Simulation summary

Calculations on a missing oxygen atom paired with gallium incorporated on the aluminum sublattice in theta-Al2O3 (charge -1, spin 1/2, on the Al site with 4 O at a mean 1.77 Å and the O site with 3 Al at a mean 1.79 Å, about C1 symmetry, nucleus: Al with 5 O at 1.89 to 2.05 Å, with the most spin) with HSE06 (remark: the isotropic part lacks core polarization) yield an isotropic ²⁷Al hyperfine coupling a of 655 MHz and an axial ²⁷Al hyperfine coupling b (A∥ = a + 2b) of 22.4 MHz.